O vacancy occupied by a single H atom in amorphous Al-Sn-Zn-O (Al:Sn:Zn = 1:2:4), site average; HISS + transition-state theory with r²SCAN prefactors (remark: a learned potential made the glass; not checked against measurements); log10(rate/s⁻¹) at T = 100 °C, hydroxyl formation from H bound to metal, lowest-barrier hop, defect charge +1: -4.8; log10(rate/s⁻¹) at T = 250 °C, hydroxyl formation from H bound to metal, lowest-barrier hop, defect charge +1: 0.5; log10(rate/s⁻¹) at T = 400 °C, hydroxyl formation from H bound to metal, lowest-barrier hop, defect charge +1: 3.4
interstitial O in amorphous In-Ga oxide (In:Ga = 1:1), mean over sites; r²SCAN + transition-state theory (remark: a learned potential made the glass; not checked against measurements; it may sooner change its charge at some sites; a lower hop is often missed); log₁₀ of the minimum-barrier hop rate (per s) of the spare O²⁻ ion, charge -2, at 100 °C: 2.0; log₁₀ of the minimum-barrier hop rate (per s) of the spare O²⁻ ion, charge -2, at 250 °C: 5.2; log₁₀ of the minimum-barrier hop rate (per s) of the spare O²⁻ ion, charge -2, at 400 °C: 7.0
O-site Cl in amorphous In-Zn mixed oxide ([In]:[Zn] = 1:5), site average; HISS + transition-state theory with r²SCAN prefactors (remark: a learned potential made the glass; not checked against measurements; a lower hop is often missed; one hop doesn't show how mobile it is); log10 of the Cl hopping rate in s⁻¹ over the lowest barrier, charge state +1, at 100 °C: -5.2; log10 of the Cl hopping rate in s⁻¹ over the lowest barrier, charge state +1, at 250 °C: -0.1; log10 of the Cl hopping rate in s⁻¹ over the lowest barrier, charge state +1, at 400 °C: 2.8
H at an O vacancy site in amorphous In W oxide with In and W in the atomic ratio 14:1, site average; r²SCAN + transition-state theory (remark: a learned potential made the glass; not checked against measurements; only 6 of 12 sites gave a value; in r2SCAN it would probably ionise first at most sites); log10(rate/s⁻¹) at T = 100 °C, hydroxyl formation from H bound to metal, lowest-barrier hop, defect charge +1: -3.7; log10(rate/s⁻¹) at T = 250 °C, hydroxyl formation from H bound to metal, lowest-barrier hop, defect charge +1: 1.1; log10(rate/s⁻¹) at T = 400 °C, hydroxyl formation from H bound to metal, lowest-barrier hop, defect charge +1: 3.8
an O vacancy holding one H in amorphous In-Al-Zn oxide (In:Al:Zn = 3:1:2), mean over sites; HISS + transition-state theory with r²SCAN prefactors (remark: a learned potential made the glass; not checked against measurements; in r2SCAN it would probably ionise first at some sites); common logarithm of the jump frequency in s⁻¹ for the lowest-barrier H migration step among metal cations, charge state +1, at 100 °C: -6.0; common logarithm of the jump frequency in s⁻¹ for the lowest-barrier H migration step among metal cations, charge state +1, at 250 °C: -0.4; common logarithm of the jump frequency in s⁻¹ for the lowest-barrier H migration step among metal cations, charge state +1, at 400 °C: 2.6
O at an interstitial site in amorphous In-Ga-Zn oxide (In:Ga:Zn = 5:1:3 at. ratio), site average; DD-PBE0 + transition-state theory with r²SCAN prefactors (remark: a learned potential made the glass; not checked against measurements; it may sooner change its charge at most sites; a lower hop is often missed); log₁₀ of the minimum-barrier hop rate (per s) of the spare O²⁻ ion, charge -2, at 100 °C: 0.4; log₁₀ of the minimum-barrier hop rate (per s) of the spare O²⁻ ion, charge -2, at 250 °C: 4.2; log₁₀ of the minimum-barrier hop rate (per s) of the spare O²⁻ ion, charge -2, at 400 °C: 6.3
an interstitial O2 molecule in amorphous Ga-Zn oxide (Ga:Zn = 1:1), mean over sites beside voids; HSE06 + transition-state theory with r²SCAN prefactors (remark: a learned potential made the glass; not checked against measurements; it may sooner change its charge at most sites; a lower hop is often missed; one hop doesn't show how mobile it is); lg of the lowest-barrier O₂ hop rate in s⁻¹ at 100 °C and charge 0: -5.1; lg of the lowest-barrier O₂ hop rate in s⁻¹ at 250 °C and charge 0: -0.2; lg of the lowest-barrier O₂ hop rate in s⁻¹ at 400 °C and charge 0: 2.6
H at an interstitial site in amorphous In-Ga-Zn oxide (In:Ga:Zn = 2:1:3 at. ratio), site average; HSE06 (relaxed in HSE06) + transition-state theory with r²SCAN prefactors (remark: a learned potential made the glass; not checked against measurements; leaves out hops that are too fast for the theory, which lowers the mean); order of magnitude (log10) of the per-second rate at which the proton moves to another O by its lowest-barrier hop at 250 °C, charge state +1: 8.2; order of magnitude (log10) of the per-second rate at which the proton moves to another O by its lowest-barrier hop at 400 °C, charge state +1: 9.3
O-site F in amorphous In-Ga mixed oxide ([In]:[Ga] = 1:2), site average; HSE06 (relaxed in HSE06) + transition-state theory with r²SCAN prefactors (remark: a learned potential made the glass; not checked against measurements; a lower hop is often missed; one hop doesn't show how mobile it is); log10 of the F hopping rate in s⁻¹ over the lowest barrier, charge state +1, at 100 °C: -10.1; log10 of the F hopping rate in s⁻¹ over the lowest barrier, charge state +1, at 250 °C: -3.4; log10 of the F hopping rate in s⁻¹ over the lowest barrier, charge state +1, at 400 °C: 0.3
hydrogen substituting for oxygen (H_O) in a-InGaZnO₄ at a low density of 5.24 g/cm³, site average; HISS + transition-state theory with r²SCAN prefactors (remark: a learned potential made the glass; not checked against measurements); log10(rate/s⁻¹) at T = 100 °C, hydroxyl formation from H bound to metal, lowest-barrier hop, defect charge +1: -6.2; log10(rate/s⁻¹) at T = 250 °C, hydroxyl formation from H bound to metal, lowest-barrier hop, defect charge +1: -0.7; log10(rate/s⁻¹) at T = 400 °C, hydroxyl formation from H bound to metal, lowest-barrier hop, defect charge +1: 2.5
H at an interstitial site in amorphous In-Sn-Zn oxide (In:Sn:Zn = 3:1:2 at. ratio), site average; HSE06 + transition-state theory with r²SCAN prefactors (remark: a learned potential made the glass; not checked against measurements); order of magnitude (log10) of the per-second rate at which the proton moves to another O by its lowest-barrier hop at 100 °C, charge state +1: 5.8; order of magnitude (log10) of the per-second rate at which the proton moves to another O by its lowest-barrier hop at 250 °C, charge state +1: 7.8; order of magnitude (log10) of the per-second rate at which the proton moves to another O by its lowest-barrier hop at 400 °C, charge state +1: 9.0
an O vacancy holding one H in amorphous In-Ga-Zn oxide (In:Ga:Zn = 2:1:1), mean over sites; HISS + transition-state theory with r²SCAN prefactors (remark: a learned potential made the glass; not checked against measurements); log10(rate/s⁻¹) at T = 250 °C, hydroxyl formation from H bound to metal, lowest-barrier hop, defect charge +1: -0.2